DFT results

Compound & Symmetry & Theory & Result \\
\hline
BiIn$_{3}$Sn$_{2}$ & P2$_{1}$/m, monoclinic & DFT (r2SCAN) & heat of formation 0.04 eV atom⁻¹ \\
BH$_{4}$NaO$_{4}$ & P2$_{1}$2$_{1}$2$_{1}$, orthorhombic & r²SCAN shifted to the HSE06 gap & direct absorption onset at α = 1 μm⁻¹ 7.44 eV; calculated excess of the optical onset over the energy gap 0.23 eV; direct absorption onset at α = 10 μm⁻¹ 8.26 eV; direct absorption coefficient at 589 nm 0.00 per μm; photovoltaic efficiency limit of a 0.5 μm film from direct optical transitions 0.0 % \\
C$_{26}$H$_{24}$CoN$_{2}$O$_{12}$ & P$\bar{1}$, triclinic & r²SCAN+rVV10 & C45 -1.2 GPa; C46 -2.0 GPa; C56 -1.1 GPa \\
Mg$_{2}$NiPd & P4/mmm, tetragonal & DFT (r2SCAN) & interband contribution to ε$_{2}$ at 0.5 eV 48; interband contribution to ε$_{2}$ at 0.75 eV 34; interband contribution to ε$_{2}$ at 1 eV 24; interband contribution to ε$_{2}$ at 1.25 eV 22; interband contribution to ε$_{2}$ at 1.5 eV 17; interband contribution to ε$_{2}$ at 2 eV 15 \\
F$_{4}$RbSc & Cmcm, orthorhombic & r²SCAN shifted to the HSE06 gap & long-wavelength limit of the optical refractive index n$_{∞}$ 1.43; ε$_{∞}$ 2.04; index of refraction at 589 nm 1.43; Δn(λ → ∞) 0.035; birefringence Δn at 589 nm 0.036; Abbe value 87 \\
CuF$_{6}$Rb$_{2}$Tl & Fm$\bar{3}$m, cubic & DFT (r2SCAN) & Cu–F nearest-neighbor distance 1.98 angstrom; Tl–F nearest-neighbor distance 2.39 angstrom; Rb–F nearest-neighbor distance 3.10 angstrom \\
AlLaRh & Pnma, orthorhombic & DFT (r2SCAN) & Bader partial charge averaged over La sites 1.31 e; Bader partial charge averaged over Rh sites -2.27 e; Bader partial charge averaged over Al sites 0.96 e \\
NH$_{4}$NaNi$_{3}$(P$_{2}$O$_{7}$)$_{2}$·2H$_{2}$O & C2/c, monoclinic & hybrid DFT (HSE06) & size of the largest magnetic moment inside any nickel atomic sphere 1.75 Bohr magnetons \\
NiCu6Zn5 & Immm & DFT (r2SCAN) & number of 3d electrons per nickel atom in filled states 9.1; mean energy of the filled nickel 3d states measured from the Fermi level -1.45 eV; number of 3d electrons per copper atom in filled states 9.8; mean energy of the filled copper 3d states measured from the Fermi level -3.33 eV; number of 3d electrons per zinc atom in filled states 10; mean energy of the filled zinc 3d states measured from the Fermi level -7.77 eV \\
MnSbSe$_{5}$Sr$_{2}$ & Cmc2$_{1}$, orthorhombic & r²SCAN+rVV10 & resistivity × MFP, worst axis 220 ×10⁻¹⁶ Ω m²; spin polarisation of the current 73 % \\
Al$_{2}$La$_{3}$ & P4/mbm, tetragonal & DFT (r2SCAN) & number of 5d electrons per lanthanum atom in filled states 2.1; mean energy of the filled lanthanum 5d states measured from the Fermi level -1.11 eV; number of 4f electrons per lanthanum atom in filled states 0.1; mean energy of the filled lanthanum 4f states measured from the Fermi level -0.69 eV; number of 3p electrons per aluminum atom in filled states 2.2; mean energy of the filled aluminum 3p states measured from the Fermi level -1.21 eV \\
C$_{18}$H$_{15}$Cl$_{2}$N$_{3}$O$_{2}$ & P$\bar{1}$, triclinic & r²SCAN+rVV10 & Bader partial charge averaged over C sites 0.18 e; Bader partial charge averaged over H sites 0.11 e; Bader partial charge averaged over O sites -1.02 e; Bader partial charge averaged over N sites -0.80 e; Bader partial charge averaged over Cl sites -0.23 e \\
As$_{3}$GeSc$_{4}$ & Pm$\bar{3}$m, cubic & DFT (r2SCAN) & 400–700 nm absorption cross section per volume of a sphere in water in the small-particle limit 14 μm²/μm³; 700–1350 nm absorption cross section per volume of a sphere in water in the small-particle limit 9.2 μm²/μm³ \\
Ag$_{2}$F$_{7}$Zn$_{2}$ & Fd$\bar{3}$m, cubic & DFT (r2SCAN) & free-carrier plasma frequency 0.51 eV; r.m.s. Fermi speed 0.75 ×10⁵ m/s; ρ·λ 188 ×10⁻¹⁶ Ω m²; spin polarisation of the current -100 % \\
Ca$_{2}$Cu$_{4}$Ga$_{3}$Sn & P$\bar{4}$m2, tetragonal & DFT (r2SCAN) & heat of formation -0.33 eV atom⁻¹ \\
AgAlLa$_{2}$Te$_{5}$ & Cmc2$_{1}$, orthorhombic & DFT (r2SCAN) & r2SCAN band gap without spin-orbit coupling 1.01 eV \\
BaScZn$_{2}$ & P4/mmm, tetragonal & DFT (r2SCAN) & Bader partial charge averaged over Ba sites 0.98 e; Bader partial charge averaged over Sc sites 1.43 e; Bader partial charge averaged over Zn sites -1.21 e \\
Ce$_{3}$N$_{6}$ThU$_{2}$ & C2/m, monoclinic & DFT (r2SCAN) & net magnetization 0.00 μB/atom \\
Y5AgS4 & C2/m & DFT (r2SCAN) & 400–700 nm absorption cross section per volume of a sphere in water in the small-particle limit 40 μm²/μm³; 700–1350 nm absorption cross section per volume of a sphere in water in the small-particle limit 6.8 μm²/μm³ \\
Sr2Au4In3Sn & P-4m2 & DFT (r2SCAN) & electric field gradient (EFG) V$_{zz}$ at strontium nuclei 1.14 ×10²¹ V/m²; η of the EFG at Sr 0.52; magnitude of C$_{Q}$(Sr) 8.44 MHz; highest nuclear quadrupole resonance frequency of strontium 1.38 MHz; electric field gradient (EFG) V$_{zz}$ at tin nuclei -8.95 ×10²¹ V/m²; η of the EFG at Sn 0.00 \\
Cl$_{6}$OS$_{6}$Ta$_{2}$U & P$\bar{1}$, triclinic & r²SCAN+rVV10 & volume per atom 25.2 Å³/atom \\
Cl$_{6}$CsCuIn & C2, monoclinic & r²SCAN+U+rVV10 & net magnetization 0.11 μB/atom \\
Al$_{2}$B$_{2}$O$_{7}$Sr & R32, rhombohedral & r²SCAN shifted to the HSE06 gap & long-wavelength limit of the optical refractive index n$_{∞}$ 1.52; ε$_{∞}$ 2.32; index of refraction at 589 nm 1.54; Δn(λ → ∞) 0.041; birefringence Δn at 589 nm 0.043; Abbe value 71 \\
strontium chlorapatite (ClO$_{12}$P$_{3}$Sr$_{5}$) & - & DFT (r2SCAN) & electric field gradient (EFG) V$_{zz}$ at phosphorus nuclei 0.53 ×10²¹ V/m²; η of the EFG at P 0.11; electric field gradient (EFG) V$_{zz}$ at chlorine nuclei 3.06 ×10²¹ V/m²; η of the EFG at Cl 0.00; magnitude of C$_{Q}$(Cl) 6.05 MHz; highest nuclear quadrupole resonance frequency of chlorine 3.03 MHz \\